Calculated properties

[r²SCAN] WC (P-6m2, No. 187), isostructural with WC, tensile axis [2-1-10], superposed isotropic pressure held at 4 GPa, remaining stresses relaxed, stress and strain with respect to the hydrostatically compressed crystal: strain enthalpy at 15% tensile strain = 335.1 meV/atom, strain enthalpy at 17.5% tensile strain = 430.2 meV/atom, strain enthalpy at 20% tensile strain = 529.9 meV/atom, strain enthalpy at 22.5% tensile strain = 631.7 meV/atom, strain enthalpy at 25% tensile strain = 733.1 meV/atom, strain enthalpy at 27.5% tensile strain = 831.8 meV/atom
[RPBE on rescaled r2SCAN geometries] ZrN (Fm-3m, No. 225), phosphorus in an interstitial position, kick-out configuration with P on the N site, in equilibrium with 1 bar P2, provided no compound precipitates (remark: not checked against measurements): log₁₀ solubility of P (P/host atomic ratio) at 100 °C = -70.6, log₁₀ solubility of P (P/host atomic ratio) at 400 °C = -41.2, log₁₀ solubility of P (P/host atomic ratio) at 800 °C = -27.5
[r²SCAN] 4H-SiC (P63mc, No. 186), fluorine-magnesium pair (F_{i}–Mg_{Si}), 4H polytype, charge -1, C1 but nearly Cs symmetry, atom: the defect's Mg, with 1 F, 4 C and 3 Si as neighbours (remark: the structure changed as it relaxed; further local modes may be missing): largest eigenvalue of the on-site force-constant matrix (all other atoms held fixed) = 24.1 eV/Å², self-force constant along the middle principal axis with the rest of the lattice frozen = 18.3 eV/Å², minimum principal value of the onsite force-constant tensor Φ_ii (all other atoms clamped) = 15.4 eV/Å²
[ωB97M-V/SMD//B3LYP-D4] aqueous reaction of H3PO4 with Si(NH2)2(OH)–NHSiH3 (a molecular model of silicon nitride) to cleave the Si–N linkage, 1 extra explicit H2O, 1 M etchant, associative mechanism (remark: this method missed its lab check): ΔE_elec of the product complex vs. separated reactants = -140.3 kJ mol⁻¹
[rev-vdW-DF2 on r2SCAN+rVV10 geometries] single Mn atom on unsupported pristine trigonal-prismatic (1H) monolayer WSe2 at 4% equibiaxial tensile strain (remark: not checked against measurements; a trap on the path costs more to leave; assumes that the spin changes freely): permeation barrier across the sheet, referenced to the landing site = 0.38 eV
[PBEsol on HSE06 geometries] monoclinic ZrO2 (P21/c), Tc on Zr's site, charge 0, spin 3/2, about C1 symmetry, nucleus: Zr with 7 O at 2.05 to 2.26 Å, 3.19 Å from the atom with the most spin: net spin within the atom's Voronoi cell = 0.007 electrons
[GGA-PBEsol] β-Si3N4(0001) with 6.0 NH2 and 6.0 NH per nm², band of the Si-N stretch of NH2 bonded to Si (3 modes per cell) at the reacting site before the step N-H* + Si(nPr)(OMe)3 → N-Si(nPr)(OMe)2* + MeOH, 1.5 nm² cell (remark: not checked against measurements; rough, from few k-points): sum of the two in-plane components of the infrared intensity per cell = 320 km/mol
[r2SCAN molecular dynamics] reconstructed amorphous SiO2 with free OH, plus 5.5 HF per nm², recoil ejection of SiF2 from the surface, simulated at 0 K in a 1.45 nm² cell, one trajectory: SiF2 (2 Si-O bonds to the surface, Si 2.10 Å below the highest atom) kicked as a whole along the outward normal with 19.89 eV, the departing fragment being the kicked atoms plus any ligands held on them, less any that have broken away (remark: a learned potential made the glass): maximum restoring force on the departing fragment = 7.07 eV/Å, Δz at F_max for the departing fragment = 1.17 angstrom
[DD-PBE0 on HSE06 geometries] 2H-AlN, yttrium-calcium pair (Y_{Al}–Ca_{Al}), charge +1, spin 1, about Cs symmetry, nucleus: Al with 4 N at 1.85 to 1.90 Å, 1.9 Å from the atom with the most spin, mean of 2 alike (remark: the isotropic part lacks core polarization): isotropic ²⁷Al HFCC = -14.0 MHz, b(²⁷Al) = (A_∥ − A_iso)/2 = 0.38 MHz
[r²SCAN] fluorine interstitial defect in amorphous In-Ga-Zn oxide of metal composition In:Ga:Zn = 1:4:1, charge state -1, ionic F⁻ with neighbours Ga 1.94 Å, Ga 2.19 Å, In 2.22 Å (remark: a learned potential made the glass): maximum harmonic wavenumber ν̃_max of the defect atoms, host held fixed = 432 cm-1, Bader effective charge of that F = -0.81 e
[HSE] CuAu-I Ga0.5Al0.5As, rhodium-on-aluminum substitution, ordered structure, atoms exchanged with the bulk elements (remark: a hybrid suits this metal reservoir poorly; not checked against measurements): ΔE_f(q = -2) with the Fermi energy at the VBM = 4.75 eV
[HSE06 ΔSCF on r2SCAN+rVV10 geometries] non-crystalline Al2O3 carrying 7.2 OH per nm² of surface, W atom (in F5W; bonded to 5 F, and to O of the surface) of the adsorbed product of the step O-H* + WF6 → O-WF5* + HF, at a coverage of 0.90/nm² (remark: not checked against measurements; one small patch, and a learned potential made the glass; the surface is metastable, as it has a lower form; the product may have lower forms; less sure, as electrons probably drifted into a level that the hole pulls down; less sure for a transition metal in a compound): W 4f7/2 BE shift from W with 6 bonded F neighbors in WF6 vapor = -3.23 eV
[rev-vdW-DF2] the reaction Rh(acac)3* → Rh(CH3C(O)CHC(CH2)O)(acac)2* + H* on Rh(100), acac: acetylacetonate (remark: this method puts whole depositions too far uphill): ΔE_rxn (species adsorbed separately) = -1.94 eV
[r²SCAN] monoclinic HfO2, copper-scandium pair (Cu_{i}–Sc_{Hf}), most favourable atomic arrangement for each defect charge (remark: the supercell may bias an open shell's anisotropy; not checked against measurements): gradient of formation energy against tensile biaxial strain, (001) plane, charge +1, p-type limit (E_F at VBM) = -105 meV/%, strain coefficient of the formation energy for uniaxial stress along [100], tension positive, charge state q = +1, E_F = VBM = -57 meV/%
[r2SCAN with HSE06 band edges] ordered Ga0.75Al0.25P (P-43m, No. 215), nitrogen in an interstitial position, atomically ordered alloy (remark: a lower state may be missing; a charge may not be stable): most positive stable charge = 2 e
[r2SCAN+rVV10] planar-constrained hexagonal h-AlN with 4.17% of the cations replaced by Li and 4.17% by P, fully relaxed Al44Li2P2N48 supercell, one special quasi-random structure: CN_eff(N) = 4.5, mean N bond length = 1.928 angstrom
[r2SCAN+rVV10//rev-vdW-DF2] C2H5* → CH3CH* + H* on C-precovered, Al-terminated Al3Ti(110) (10.7 C/nm²), slab cell with a surface area of 1.4 nm² (remark: the same calculation in rev-vdW-DF2 missed its lab check on clean surfaces' barriers; the surface itself rearranges; the layer rearranges into a lower form than its reference; the layer has a lower arrangement that the search missed; the barrier may be too high, as the path starts above the reactants' lowest state; counts from the reactant's rearranged layer; the top may be too high, as its layer is in a higher form than the reactant's; may include a further rebuilding of the surface): activation barrier relative to the adsorbed reactant = 1.88 eV
[RPBE ΔSCF on r2SCAN+rVV10 geometries] bare Cu(111), C atom (bonded to 3 H and N) of intact adsorbed HNEtMe, coverage 1.14 per nm² (remark: not checked against measurements): core-level C 1s binding-energy shift (relative to C bonded to 3 H and N in gaseous HNEtMe, after adding the adsorbate-free surface's work function) = -0.84 eV
[CCSD(T)//ωB97X-D3(BJ)] BH2(NiPr2) → BH2 + NiPr2 (gas phase) (remark: not checked against measurements): bond dissociation energy at 0 K = 5.59 eV
[DD-PBE0 on HSE06 geometries] Si-I, tin-selenium pair (Sn_{Si}–Se_{Si}), charge +1, spin 1/2, about C3v symmetry, nucleus: Si with 4 Si at 2.35 to 2.36 Å, 5.81 Å from the atom with the most spin, mean of 3 alike (remark: probably depends on the cell's size): net spin within the atom's Voronoi cell = 0.005 electrons
[RPBE ΔSCF on r2SCAN+rVV10 geometries] clean (010)-oriented NiSi surface (Pnma convention, b shorter than a and c), N atom (bonded to C and W, and to Si of the surface) of intact adsorbed W(NtBu)2(NMe2)2, at a coverage of 0.44/nm² (remark: not checked against measurements; the thin slab distorts; the surface is metastable, as it has a lower form; partly dissociated, with a bond stretched by over 18%): core-level N 1s binding-energy shift (relative to N bonded to C and W in gaseous W(NtBu)2(NMe2)2, after adding the adsorbate-free surface's work function) = 0.01 eV
[rev-vdW-DF2] amorphous InGaZnO4 with 6.9 OH per nm², band of the umbrella of CH3 bonded to C (mixed with the wag of CH2 bonded to C and N; 2 modes per cell) at the reacting site before the step O-SiH2(NEt2)* + H2O → O-SiH2(OH)* + HNEt2 (earlier: SiH2(NEt2)2 binds at O-H and loses NEt2 as HNEt2), 1.2 nm² cell (remark: such values missed their lab check in r2SCAN+rVV10; one small patch, and a learned potential made the glass): intensity-weighted ⟨ν̃_harm⟩ = 1357 cm-1
[rev-vdW-DF2] the reaction HCOOH* → HCO* + OH* on Ir(211) precovered with 1.6 acac per nm², 1.82 nm² cell, acac: acetylacetonate (remark: not checked against measurements; the layer rearranges into a lower form than its reference; the layer has a lower arrangement that the search missed; the search may have missed a lower arrangement of the layer): ΔE_rxn (species adsorbed separately) = -0.88 eV
[rev-vdW-DF2] bare Mo(110), band of the symmetric C-H stretch of CH2 bonded to C and Ru (mixed with the antisymmetric C-H stretch of CH3 bonded to C; 2 modes per cell) at the reacting site after the step Ru(dmbd)(CO)3 → Ru(dmbd)(CO)2* + CO* (dmbd = 2,3-dimethylbutadiene), 1.1 nm² cell (remark: the product may have lower forms): mean internuclear distance r of the bonds taking part in the stretch = 1.094 angstrom
[HSE06 on r2SCAN geometries] amorphous In-Ga-Zn oxide (In:Ga:Zn = 3:1:1), O atom (bonded to 2 In and 2 Ga; to 1 In and 2 Ga without the defect; 2.76 Å from the defect) at an O vacancy with one H 2.8 Å away (charge -1; as H on metal; the missing O was bonded to 3 In; the metals nearest to the vacant site are In at 1.6 Å, In at 1.8 Å, In at 2.3 Å, In at 3.2 Å and Ga at 3.6 Å) (remark: such values missed their lab check; a learned potential made the glass; it may ionize in a larger cell; metals trap two of the electrons, and in HSE06 such forms are almost never as stable as charge +1): ¹⁷O C_Q = 2.94 MHz
[HSE] fluorite CaF2, vacancy-oxygen pair (Va_{F}–O_{F}), most favourable atomic arrangement for each defect charge (remark: the supercell may bias an open shell's anisotropy; not checked against measurements): change in charged-state formation energy at E_F = VBM, q = -1, hydrostatic ΔV/V = -1.5% = 48 meV, change in charged-state formation energy at E_F = VBM, q = -1, hydrostatic ΔV/V = +1.5% = -51 meV, ΔE_f at -2% biaxial strain in the (001) plane, lowest-energy defect orientation, q = -1, E_F = E_VBM = 14 meV, ΔE_f at +2% biaxial strain in the (001) plane, lowest-energy defect orientation, q = -1, E_F = E_VBM = -236 meV, formation enthalpy change of the defect in charge state -1 with uniaxial loading along [110] to -1% strain, preferred orientation, Fermi energy at the valence-band edge = 4 meV, formation enthalpy change of the defect in charge state -1 with uniaxial loading along [110] to +1% strain, preferred orientation, Fermi energy at the valence-band edge = -31 meV
[binary-encounter-Bethe (BEB) theory on Hartree-Fock orbitals with an ωB97M-V threshold] gaseous InBr3(C2H4), name: tribromo(ethylene)indium (remark: this method missed its lab check): maximum total electron-impact ionization cross section = 20.0 Å²
[HSE06 on r2SCAN geometries] amorphous multicomponent oxide with In, Ga and Zn cations in a mole ratio of 1:3:2, O atom (bonded to 2 Ga and 2 Zn; 3.11 Å from the defect) at an O vacancy (charge 0; the missing O was bonded to 2 Ga and 1 Zn; nearest metals Ga at 1.5 Å, Ga at 1.6 Å, Zn at 1.9 Å, Ga at 3.5 Å and Zn at 3.5 Å) (remark: such values missed their lab check; a learned potential made the glass): ¹⁷O C_Q = 3.20 MHz
[r2SCAN+rVV10] bare cubic TaN(100), distorted, surface Ta atom (bonded to 5 N, and to N of the adsorbate; 0.6 Å below the adsorbate-free surface's top heavy atom; one of 2 alike) beside intact adsorbed SiH2(NEt2)2, coverage 0.65 per nm² (remark: the thin slab distorts; the surface is metastable, as it has a lower form): shortest Ta–N bond length = 2.14 angstrom, largest bonded Ta–N distance = 2.39 angstrom, d(Ta–N_ads) = 2.49 angstrom
[LDA on r2SCAN+rVV10 geometries] short-circuited TiN(111)/Al0.67Sc0.33N(0001)/TiN(111) capacitor with a wurtzite film and Ti-terminated electrodes, 8 cation planes thick, ordered alloy with zigzag chains of the rarer cation, rock-salt TiN strained to fit the film, abrupt single-domain model, with Sc in place of all the outermost cations at its top interface (remark: not checked against measurements; the electrode is strained by up to 5.6%): energy asymmetry between the polar states, E(P_up) − E(P_down) = 0.43 J/m2
[HISS] β-Ga2O3 (C2/m, No. 12), vacancy-hafnium pair (Va_{Ga}–Hf_{Ga}), at Ga sites with 4 O neighbors (average 1.84 Å) and 4 O neighbors (average 1.84 Å), spin moment 2 μB in the +2 charge state and 1 μB in the +1 charge state (remark: one charge is never the lowest (negative U); the pair isn't bound at some charges; this method missed its lab check): double donor level (+1/+2) above E_v = 1.82 eV, double donor level (+1/+2) below E_c = 3.57 eV
[r2SCAN+rVV10//rev-vdW-DF2] surface reaction HCl* + O* → OH* + Cl* on the Al/Ru-terminated RuAl(110) surface (remark: not checked against measurements; the slab's lower magnetic state isn't used): ΔE_rxn (species adsorbed separately) = -1.05 eV